At the r2SCAN meta-GGA level, Cl incorporated on the O sublattice (next to 3 V) in monoclinic Ca1 O5 V2 in P21/m, No. 11 (sublattice concentration 1/20) shows an energy of substitution of 4.3 eV.

According to r²SCAN+SOC, As incorporated on the Ge sublattice (next to 3 Hf and 6 Ru) in monoclinic Ge1 Hf1 Ru1 in Cc, No. 9 (sublattice concentration 1/12) (remark: doubtful: it includes the strain energy of another functional's geometry) has an energy of substitution of -0.1 eV.

At the MACE-MPA-0 (machine-learned potential) level, P incorporated on the Te sublattice in h-GaTe (sublattice concentration 1/16) (remark: doubtful: it includes the strain energy of another functional's geometry) shows an energy of substitution of 0.6 eV.

At the TM level, Sb incorporated on the Hg sublattice (site 1 of 2) in monoclinic Ag1 Hg2 In1 S4 in Cm, No. 8 (sublattice concentration 1/8) (remark: doubtful: it includes the strain energy of another functional's geometry) shows an energy of substitution of 0.6 eV.

According to DFT-LDA, Cr incorporated on the Sb sublattice (3-fold site) in rhombohedral Sb4 Te3 in R-3m, No. 166 (sublattice concentration 1/16) (remark: doubtful: it includes the strain energy of another functional's geometry) has an energy of substitution of 1.8 eV.

At the HSE06 hybrid DFT level, Ga incorporated on the Zn sublattice in tetragonal ordered Cd0.25Hg0.5Zn0.25Te in P-42m, No. 111 (sublattice concentration 1/4) (remark: doubtful: it includes the strain energy of another functional's geometry) shows an energy of substitution of 0.9 eV.

According to HSE06 hybrid DFT, Cr substituting for Al (6-fold site) in θ-Al2O3 in C2/m (1 in 12) has an energy of substitution of 2.0 eV.

According to SevenNet-l3i5 (machine-learned potential), Cl incorporated on the F sublattice (3-fold site) in beta-Na2ThF6 (sublattice concentration 1/18) has an energy of substitution of 2.4 eV.

According to DFT (PBEsol), P substituting for N (site 2 of 3) in Ti3VCN3 in R3m (1 in 12) has an energy of substitution of 3.2 eV.

At the HSE06 hybrid DFT level, B substituting for N (site 3 of 6) in Zr2TiNb3N6 in P3m1 (1 in 24) (remark: doubtful: it includes the strain energy of another functional's geometry) shows an energy of substitution of 2.5 eV.

According to DFT (PBEsol), Pb incorporated on the Ga sublattice in tetragonal Ga1 Mg4 Rh1 in I4/mcm, No. 140 (sublattice concentration 1/4) (remark: doubtful) has an energy of substitution of 0.6 eV.

According to SevenNet-l3i5+D3(BJ) (machine-learned potential), Te incorporated on the Se sublattice (next to 3 Pt) in trigonal Hf1 Pt1 S2 Se2 in P3m1, No. 156 (sublattice concentration 1/8) has an energy of substitution of 0.2 eV.

At the DFT-LDA level, As incorporated on the S sublattice (site 3 of 4) in monoclinic ordered Hg0.25Zn0.75S in Pm, No. 6 (sublattice concentration 1/16) (remark: doubtful: it includes the strain energy of another functional's geometry) shows an energy of substitution of 2.7 eV.

According to r²SCAN+SOC, Hg incorporated on the Ga sublattice in tetragonal Ga1 Ir6 Ru1 in P4/mmm, No. 123 (sublattice concentration 1/4) (remark: doubtful: it includes the strain energy of another functional's geometry) has an energy of substitution of 2.3 eV.

According to DFT (PBEsol), Br incorporated on the Sb sublattice in Al1 Sb1 (sublattice concentration 1/16) (remark: doubtful) has an energy of substitution of 1.4 eV.

At the DFT (PBEsol) level, Pt incorporated on the Ni sublattice in hexagonal Co1 Ni1 Pd2 in P-6m2, No. 187 (sublattice concentration 1/9) shows an energy of substitution of -0.3 eV.

At the DFT (PBEsol) level, Ge substituting for Mn in Rb2MnF5 in P4/mmm (1 in 4) shows an energy of substitution of 0.7 eV.

According to r2SCAN meta-GGA, P incorporated on the Se sublattice in orthorhombic S1 Se1 Te1 Zn3 in Imm2, No. 44 (sublattice concentration 1/5) has an energy of substitution of 1.9 eV.

According to SevenNet-l3i5 (machine-learned potential), Si incorporated on the Ga sublattice in B2 CoGa (sublattice concentration 1/16) has an energy of substitution of -0.7 eV.

At the rev-vdW-DF2 level, Te incorporated on the As sublattice in orthorhombic As1 B4 P1 Sb2 in Pmm2, No. 25 (sublattice concentration 1/8) (remark: doubtful: it includes the strain energy of another functional's geometry) shows an energy of substitution of 1.6 eV.

At the BEEF-vdW level, Mo substituting for Zr in Sc3ZrSn2N2 in P3m1 (1 in 4) (remark: doubtful: it includes the strain energy of another functional's geometry) shows an energy of substitution of 2.2 eV.

At the HSE06 hybrid DFT level, Ga substituting for Si (next to 4 Mo, 2 Si and 4 Ti) in Ti4Mo2Si5 in C2/c (1 in 20) shows an energy of substitution of 0.7 eV.

According to DFT (PBEsol), Mn incorporated on the Cu sublattice in tetragonal Ca1 Cu1 Sn1 in P4/nmm, No. 129 (sublattice concentration 1/8) has an energy of substitution of 0.7 eV.

At the MS-PBEl level, Cl incorporated on the N sublattice in tetragonal B2 La1 N1 Rh2 in I4/mmm, No. 139 (sublattice concentration 1/5) (remark: doubtful: it includes the strain energy of another functional's geometry) shows an energy of substitution of 2.0 eV.